DFT results

Q: What does r2SCAN+rVV10 give for Cs2RbSn2Br7 (I4/mmm, tetragonal)?
A: The mean Bader basin volume V_Bader of Cs is 41.8 Å3, the mean Bader basin volume V_Bader of Rb is 34.2 Å3, the mean Bader basin volume V_Bader of Sn is 21.8 Å3 and the mean Bader basin volume V_Bader of Br is 43.1 Å3.

Q: What does DFT-r2SCAN give for CuIr2Te4 (Fd-3m, cubic)?
A: The mean Bader basin volume V_Bader of Cu is 18.0 Å3, the mean Bader basin volume V_Bader of Ir is 19.9 Å3 and the mean Bader basin volume V_Bader of Te is 27.9 Å3.

Q: What does DFT-r2SCAN give for Ni12SiB5 (Immm, orthorhombic)?
A: The mean Bader basin volume V_Bader of Ni is 9.8 Å3, the mean Bader basin volume V_Bader of Si is 10.8 Å3 and the mean Bader basin volume V_Bader of B is 6.8 Å3.

Q: What does DFT-r2SCAN give for HgRu2O6 (P-31m, trigonal)?
A: The mean Bader basin volume V_Bader of Hg is 17.9 Å3, the mean Bader basin volume V_Bader of Ru is 10.0 Å3 and the mean Bader basin volume V_Bader of O is 12.3 Å3.

Task: estimate the DFT-r2SCAN result for LaRh2B (P6_222, hexagonal).
Answer: mean Bader basin volume V_Bader of La 19.6 Å3, mean Bader basin volume V_Bader of Rh 18.8 Å3 and mean Bader basin volume V_Bader of B 9.2 Å3

Task: estimate the DFT-r2SCAN result for PdPaS3 (P2_1/c, monoclinic).
Answer: mean Bader basin volume V_Bader of Pd 17.6 Å3, mean Bader basin volume V_Bader of Pa 18.8 Å3 and mean Bader basin volume V_Bader of S 25.1 Å3

Task: estimate the r2SCAN+rVV10 result for C15H14Cl2CuN6O2 (P-1).
Answer: mean Bader basin volume V_Bader of Cu 11.6 Å3, mean Bader basin volume V_Bader of C 10.1 Å3, mean Bader basin volume V_Bader of O 13.1 Å3, mean Bader basin volume V_Bader of N 11.4 Å3, mean Bader basin volume V_Bader of H 6.3 Å3 and mean Bader basin volume V_Bader of Cl 30.9 Å3

Task: estimate the DFT-r2SCAN result for Ca3Cu2Zn2Si4 (Immm).
Answer: mean Bader basin volume V_Bader of Ca 13.7 Å3, mean Bader basin volume V_Bader of Cu 19.9 Å3, mean Bader basin volume V_Bader of Zn 15.7 Å3 and mean Bader basin volume V_Bader of Si 23.6 Å3